1. chalcopyrite CdSnAs2 (space group I-42d, tetragonal), dilute Mn impurity: r²SCAN+rVV10 (remark: it replaces Cd) E_sol at the solubility limit 0.29 eV, relaxation volume ΔV_rel -7.4 Å³ per solute atom, impurity magnetic moment 4.2 μ_B